Simulation summary

InBr, ultrathin sheet by WC → theoretical E_gap 2.27 eV